{"formula": "cubic Cs2CuScCl6", "sg": "No. 225", "xc": "DFT-HSE06", "calculated band gap [eV]": 3.96}